According to r2SCAN, Ti2PbBaO6 [#25] has a total magnetic moment per atom of 0.00 μB per atom.
At the r2SCAN level, LaIr3B2 [P6/mmm] shows a density ρ of 14.70 g/cm^3, a decomposition energy (negative if stable) of 41 meV atom⁻¹, an atomisation energy per atom of 6.97 eV atom⁻¹ and a total DOS at the Fermi energy of 0.33 per eV per atom.
At the HSE06+D3 level, LaPb2O3I [#11] shows a calculated minimum vertical gap between the valence and conduction bands of 3.26 eV, a density ρ of 8.09 g/cm^3 and a decomposition energy (negative if stable) of 20 meV atom⁻¹.
At the r2SCAN level, a (100)-oriented surface of zircon-type hafnium orthosilicate shows an ionization energy of 7.80 eV.
At the r2SCAN level, SiC: 4H-SiC with 1 N added, and 1 C and 1 Si removed, in charge state −1, structure 847cdf shows an energy relative to the starting structure of -2.87 eV.
According to r²SCAN with spin-orbit coupling, MgIn2Se4 (magnesium indium selenide) [#82] has a fraction of the CBM spin texture along a single axis (r2SCAN) of 50 %, an overall weight of one spin axis in the CB-edge spin texture with the r2SCAN meta-GGA of 50 % and a valley splitting energy at the top of the valence band with the r2SCAN meta-GGA of 0.000 meV.
According to r2SCAN, Zn2GeS4 [#121] has a cell volume per atom of 21.2 Å3/atom.
At the r²SCAN+rVV10 level, Y3Rh2 [R-3] shows a formation energy per atom of -0.74 eV atom⁻¹.
At the PBE level, a stack of Au3Pt on palladium on silver (111) at T = 150 °C shows a d-band centre position Ed of -2.93 eV, a lowest second-layer exchange energy of -0.05 eV, a CO adsorption energy E_ads of -2.11 eV, a metal–CO stretching frequency for on-top CO of 511 cm⁻¹ and a C–O stretching frequency of atop CO of 2059 cm⁻¹.
According to PBE phonon scattering with HSE06-matched bands in an energy-diffusion equation, 0.6 µm of Al3GaAs4, doped to 1e15 cm⁻³ has an electron vd at breakdown of 0.574 10⁷ cm/s.
According to PBE, the (103) surface of BaNi2Si2 [I4/mmm] (no spin) has a vacuum work function of 2.94 eV.
At the RPBE level, a (001)-oriented surface of AlPdBa [#129] (remark: on (001), nearest to Pd) shows a RPBE dissociative adsorption energy of H2 (adjacent fragments) of -0.93 eV.
At the r2SCAN level, Cu5La4BaO15 [#83] shows a formation energy per atom of -2.12 eV atom⁻¹.
At the PBE-D3 level, the ZIF built from Zn nodes and 2-CH3 linkers containing Br in positions 4 and 5 shows a refr. index of 1.525, a static dielectric constant of 2.74 and a largest cavity diameter of 8.74 angstrom.
At the PBEsol level, HfO2: monoclinic HfO2 with 1 N and 1 Si added, and 1 O removed, in charge state +2, structure f8df16 shows an energy relative to the starting structure of -0.33 eV.
At the PBEsol level, MgO: MgO with 1 C, 1 O and 3 H added, and 1 Mg removed, in charge state +1, structure f93c24 shows an energy relative to the starting structure of -0.07 eV.
According to PBEsol, HfSi3 [#63] has a density ρ of 6.88 g/cm^3 and a total DOS at the Fermi energy of 0.23 per eV per atom.
At the PBEsol Born-Oppenheimer dynamics level, the Cd knock-out event in GaSb at −1.5% lattice strain shows a threshold energy for atomic displacement of 5.26 eV.
According to r²SCAN+rVV10, a (100)-oriented surface of LuCs3As2 [#49] has an ionization energy of 1.66 eV.
At the r2SCAN level, the (10-12) surface of La3CuSiS7 [P63] shows a γ_surf of 0.74 J/m2.
According to r2SCAN, 2H-aluminium phosphide has a cell volume per atom of 20.6 Å3/atom.
At the HSE06 level, WUO6 [#38] shows a calculated minimum vertical gap between the valence and conduction bands of 3.33 eV.
At the r²SCAN+rVV10 level, a (103)-oriented surface of C11b PdTi2 shows a vacuum work function of 4.28 eV.
According to r2SCAN, a (015)-oriented surface of AgPtPd [#44] has a γ_surf of 1.37 J/m2.